Calculated properties

At the DFT (LDA) level, oxyvanite (trivanadium pentoxide) ((001) plane strained biaxially by -3%) shows a net magnetic moment of 0.49 μB/atom.
At the PBE+U level, LiPCrO4 [No. 62] shows a net magnetic moment of 0.00 μB/atom.
According to DFT-PBEsol, Co3Au3InSn [No. 25] has a net magnetic moment of 0.59 μB/atom.
According to DFT-PBEsol, TiVP4O14 [No. 1] ((001) plane strained biaxially by +2%) has a net magnetic moment of 0.05 μB/atom.
At the WC level, PtPdNi4 [No. 166] shows a net magnetic moment of 0.31 μB/atom.
According to r2SCAN+D3(BJ), VPtSe2Te2 [Pm] has a net magnetic moment of 0.18 μB/atom.
At the DFT (LDA) level, Ru2CoPd [No. 123] (remark: doubtful) shows a net magnetic moment of 0.31 μB/atom.
According to DFT-r2SCAN, MoReS4 [No. 187] has a net magnetic moment of 0.15 μB/atom.
At the BLYP level, TiCr2Ge6 [No. 21] ((001) plane strained biaxially by -4.5%) shows a net magnetic moment of 0.22 μB/atom.
At the rSCAN level, NbVO4 [No. 65] (remark: not the ground state) shows a net magnetic moment of 0.00 μB/atom.
According to DFT-PBE, ZrCrCo2 [No. 186] has a net magnetic moment of 0.57 μB/atom.
According to DFT (LDA), CsTiTeSe [Pmm2] has a net magnetic moment of 0.25 μB/atom.